monoclinic Al3In2As4Sb (Cm), Te-for-As substitution (Te_As) (site 4 of 4), 1-in-12 replacement / vdW-DF-cx (remark: doubtful: it includes the strain energy of another functional's geometry) / energy of substitution 0.85 eV
δ-TiN, C-for-N substitution (C_N), 1-in-16 replacement / revTPSS (remark: doubtful: it includes the strain energy of another functional's geometry) / energy of substitution 1.43 eV
hexagonal InBaBO3F2 (P-62c), Be-for-B substitution (Be_B), 1-in-6 replacement / PBEsol / energy of substitution 3.37 eV
β-MoSi2 (P6222), Sb-for-Si substitution (Sb_Si), 1-in-18 replacement / LDA (remark: doubtful: it includes the strain energy of another functional's geometry) / energy of substitution 2.91 eV
rhombohedral AlGaIn3P5 (R3m), Sb-for-Ga substitution (Sb_Ga), 1-in-4 replacement / SevenNet-l3i5 (machine-learned potential) / energy of substitution 1.21 eV
tetragonal BiAlCa4 (P4mm), Y-for-Ca substitution (Y_Ca) (5-fold site), 1-in-16 replacement / LAK (remark: doubtful: it includes the strain energy of another functional's geometry) / energy of substitution 0.53 eV
trigonal PtTe2 (P-3m1), P-for-Te substitution (P_Te), 1-in-18 replacement / PET-OMAD-S (machine-learned potential) / energy of substitution 0.45 eV
rhombohedral Co8GeSi7 (R3), Ni-for-Co substitution (Ni_Co) (site 4 of 4), 1-in-16 replacement / LDA (remark: doubtful: it includes the strain energy of another functional's geometry) / energy of substitution 0.23 eV